Calculated properties

amorphous Ta74Bi14Ti12 oxide by r2SCAN+rVV10 (remark: a learned potential made the glass) → site-averaged Bi Born charge 4.46 e, site-averaged O Born charge -2.57 e, site-averaged Ta Born charge 6.38 e, site-averaged Ti Born charge 5.13 e
Ti0.53Nb0.37La0.1O2.135 glass by r2SCAN+rVV10 (remark: a learned potential made the glass) → site-averaged La Born charge 4.65 e, site-averaged Nb Born charge 6.22 e, site-averaged O Born charge -2.56 e, site-averaged Ti Born charge 5.11 e
Hf0.76Al0.16Ti0.08O1.92 glass by r2SCAN+rVV10 (remark: a learned potential made the glass) → site-averaged Al Born charge 3.07 e, site-averaged Hf Born charge 4.98 e, site-averaged O Born charge -2.42 e, site-averaged Ti Born charge 4.67 e
Hf0.37Al0.33Sc0.3O1.685 glass by r2SCAN+rVV10 (remark: a learned potential made the glass) → site-averaged Al Born charge 2.92 e, site-averaged Hf Born charge 4.80 e, site-averaged O Born charge -2.29 e, site-averaged Sc Born charge 3.70 e
amorphous (TiO2)0.575(SiO2)0.276(La2O3)0.075(Nb2O5)0.075 by r2SCAN+rVV10 (remark: a learned potential made the glass) → site-averaged La Born charge 4.47 e, site-averaged Nb Born charge 5.98 e, site-averaged O Born charge -2.35 e, site-averaged Si Born charge 3.87 e, site-averaged Ti Born charge 4.87 e
In12Si20Te68 glass by r2SCAN+rVV10 (remark: a learned potential made the glass) → site-averaged In Born charge 2.70 e, site-averaged Si Born charge 1.89 e, site-averaged Te Born charge -1.03 e
amorphous Si84B16 oxynitride with 83% N by r2SCAN+rVV10 (remark: a learned potential made the glass) → site-averaged B Born charge 2.08 e, site-averaged N Born charge -2.36 e, site-averaged O Born charge -2.00 e, site-averaged Si Born charge 3.31 e
Si0.79Al0.21OxNy glass (N/(N+O) = 0.21) by r2SCAN+rVV10 (remark: a learned potential made the glass) → site-averaged Al Born charge 2.72 e, site-averaged N Born charge -2.06 e, site-averaged O Born charge -1.75 e, site-averaged Si Born charge 3.22 e
amorphous As25Se70S5 by r2SCAN+rVV10 (remark: a learned potential made the glass) → site-averaged As Born charge 1.73 e, site-averaged S Born charge -1.01 e, site-averaged Se Born charge -0.54 e
Ge44Se35Te21 glass by r2SCAN+rVV10 (remark: a learned potential made the glass) → site-averaged Ge Born charge 2.27 e, site-averaged Se Born charge -1.95 e, site-averaged Te Born charge -1.51 e
Hf0.71Al0.29OxNy glass (N/(N+O) = 0.49) by r2SCAN+rVV10 (remark: a learned potential made the glass) → site-averaged Al Born charge 2.94 e, site-averaged Hf Born charge 4.74 e, site-averaged N Born charge -3.14 e, site-averaged O Born charge -2.54 e
Sn0.46In0.27Al0.16Zn0.11O1.675 glass by r2SCAN+rVV10 (remark: a learned potential made the glass) → site-averaged Al Born charge 2.95 e, site-averaged In Born charge 3.30 e, site-averaged O Born charge -2.07 e, site-averaged Sn Born charge 4.06 e, site-averaged Zn Born charge 2.17 e